| formula | space group | functional | remark | result |
|---|---|---|---|---|
| orthorhombic Nd3Pd6Sb5 | Pmmn, orthorhombic | r2SCAN | - | states at the Fermi level per eV per atom of its element (Nd 5d) 0.58; states at the Fermi level per eV per atom of its element (Pd 4d) 0.26; states at the Fermi level per eV per atom of its element (Sb 5s) 0.028; states at the Fermi level per eV per atom of its element (Sb 5p) 0.40 |
| monoclinic K3NpO4(OH)2·2H2O | P21/c, monoclinic | r2SCAN | - | electrons per atom (filled shells, O 2p) 4.8; band centre from the valence band top (filled shells, O 2p) -2.37 eV; electrons per atom (filled shells, H 1s) 0.3; band centre from the valence band top (filled shells, H 1s) -6.46 eV |
| NdPdZn | P-62m | r2SCAN | - | states at the Fermi level per eV per atom of its element (Nd 5d) 1.03; states at the Fermi level per eV per atom of its element (Pd 4d) 0.15; states at the Fermi level per eV per atom of its element (Zn 3d) 0.007 |
| monoclinic K6AuBr5 | C2/m, monoclinic | r2SCAN+rVV10 | - | mean electron mass 1.50 m_e |
| trigonal CuCrS2 | P3m1, trigonal | r2SCAN | - | field gradient Vzz (Cu) -3.56 ×10²¹ V/m²; field gradient's asymmetry (Cu) 0.00; quadrupole coupling size (Cu) 18.9 MHz; highest NQR line (Cu) 9.47 MHz; field gradient Vzz (Cr) 0.88 ×10²¹ V/m²; field gradient's asymmetry (Cr) 0.00 |
| triclinic V5Sb(PO4)6 | P1, triclinic | r2SCAN+U | - | mean Bader charge (V) 2.06 e; mean Bader charge (Sb) 2.12 e; mean Bader charge (P) 3.89 e; mean Bader charge (O) -1.49 e |
| monoclinic Rb2TlPbF6 | C2, monoclinic | r2SCAN | - | energy of formation -2.5 eV/atom |
| tetragonal BaCaTi2N4 | P4mm, tetragonal | r2SCAN shifted to the HSE06 gap | - | calculated onset above band gap 0.15 eV; onset of direct absorption at 10 per μm 3.04 eV; direct absorption at 589 nm 8.1 per μm; efficiency of an ideal solar cell 0.5 μm thick by direct absorption 21.5 % |
| Cs3Y2Br9 | R-3c | r2SCAN+rVV10 | - | gap slope with pressure -106 meV/GPa; calculated gap slope with log volume 1.72 eV; calculated least direct gap slope with log volume 1.72 eV; hydrostatic bulk modulus 16.1 GPa |
| triclinic NaFeP2O8 | P-1, triclinic | r2SCAN+U | - | field gradient Vzz (Na) -1.24 ×10²¹ V/m²; field gradient's asymmetry (Na) 0.76; quadrupole coupling size (Na) 3.12 MHz; highest NQR line (Na) 1.71 MHz; field gradient Vzz (Fe) -2.04 ×10²¹ V/m²; field gradient's asymmetry (Fe) 0.20 |
| rhombohedral Ca2RhAl | R3m, rhombohedral | r2SCAN+rVV10 | - | width of hyperbolic range 0.00 eV; mean interband ε2 from 800 to 2500 nm 17 |
| orthorhombic Rb2MnSiSe4 | Fddd, orthorhombic | r2SCAN+rVV10 | - | energy of formation -1.1 eV/atom |
| rhombohedral Li2SrMgCl6 | R3, rhombohedral | r2SCAN | - | electron density of states mass 0.43 m_e; effective density of conduction states at 300 K 7e+18 per cm³; distance to the next conduction band 1.10 eV; hole mass 5.7 m_e; hole density of states mass 7.7 m_e; effective density of valence states at 300 K 5.3e+20 per cm³ |
| orthorhombic PuOCl2 | Immm, orthorhombic | r2SCAN+rVV10 | - | other spins edge below the valence band top 1.43 eV; other spins edge above the conduction band bottom 1.35 eV |
| hexagonal Ba5Mg18Si13 | P-62m, hexagonal | r2SCAN | - | states at the Fermi level 0.11 per eV per atom |
| tetragonal Pr6Fe13Zn | I4/mcm, tetragonal | r2SCAN | 4f levels left out | calculated band gap 0.0 eV |
| tetragonal Zr2Zn2Ga | P4/mbm, tetragonal | r2SCAN | - | resistivity times mean free path along worst axis 27.8 ×10⁻¹⁶ Ω m² |
| tetragonal Rh4BeSi2 | P4/mmm, tetragonal | r2SCAN | - | volume 13 Å³/atom |
| orthorhombic CsNiPdF5 | Imma, orthorhombic | r2SCAN+U | - | largest spin moment within a sphere 1.74 μB; mean spin splitting in the top 1 eV of filled states 0.015 eV; mean spin splitting in the bottom 1 eV of empty states 0.030 eV; best other order less best altermagnet 1.0 meV per magnetic atom |
| triclinic Rb2PaNp3O12 | P-1, triclinic | r2SCAN+U | - | electrons per atom (filled shells, Np 6d) 1.6; band centre from the valence band top (filled shells, Np 6d) -3.72 eV; electrons per atom (filled shells, Np 5f) 3.6; band centre from the valence band top (filled shells, Np 5f) -1.80 eV; electrons per atom (filled shells, O 2p) 4.5; band centre from the valence band top (filled shells, O 2p) -2.68 eV |
| TaNb2C2 | Immm | r2SCAN | - | mean interband ε2 from 800 to 2500 nm 25 |
| tetragonal RbTlCeF6 | P42nm, tetragonal | r2SCAN shifted to the HSE06 gap | - | refractive index at long wavelengths 1.54; electronic permittivity 2.38; refractive index at 589 nm 1.57; birefringence at long wavelengths 0.021; birefringence at 589 nm 0.022; Abbe number 26 |
| rhombohedral KNa2BiBr6 | R3, rhombohedral | r2SCAN+rVV10 | - | band centre from the valence band top (filled shells, Br 4p) -1.13 eV |
| Ca3Pd7Zn2 | R-3m | r2SCAN | - | mean Bader charge (Ca) 1.40 e; mean Bader charge (Pd) -0.68 e; mean Bader charge (Zn) 0.27 e |
| rhombohedral K3CeCl6 | R-3, rhombohedral | r2SCAN+U | - | energy above hull 30 meV/atom; density 2.20 g/cm³ |
| cubic Mn7Co | Im-3m, cubic | r2SCAN | - | interband ε2 (3 eV) 13; interband ε2 (5 eV) 8.6 |
| orthorhombic Cs2ScTe3 | Cmcm, orthorhombic | r2SCAN+rVV10 | - | electrons per atom (filled shells, Te 5p) 4.8; band centre from the Fermi level (filled shells, Te 5p) -2.08 eV |
| tetragonal NdCu2Ge2 | I4/mmm, tetragonal | r2SCAN | - | mean interband ε2 from 800 to 2500 nm 21 |
| Ti2NiAl | P4/mmm | r2SCAN | - | mean Bader charge (Ti) 1.04 e; mean Bader charge (Ni) -1.30 e; mean Bader charge (Al) -0.79 e |
| monoclinic Ta2VMo6 | C2/m, monoclinic | r2SCAN | - | quadrupole coupling size (V) 0.988 MHz; highest NQR line (V) 0.209 MHz |
| tetragonal Ca5Mg3 | P4/mmm, tetragonal | r2SCAN | - | calculated band gap 0.0 eV |
| BiInSe3 | Pnma | r2SCAN+rVV10 | - | field gradient Vzz (Bi) -22.4 ×10²¹ V/m²; field gradient's asymmetry (Bi) 0.42; quadrupole coupling size (Bi) 228 MHz; highest NQR line (Bi) 37.5 MHz; field gradient Vzz (In) -7.07 ×10²¹ V/m²; field gradient's asymmetry (In) 0.66 |